- tetragonal Mg4Ca4Si3Ge (I4mm): evGW0@r2SCAN (remark: doubtful) theoretical bandgap 0.65 eV
- Sn3P4 (R-3m), neutral Sn vacancy (6-fold site), 28-atom cell: PBEsol N(E) within ~0.4 eV of EF 0.426 states/eV per atom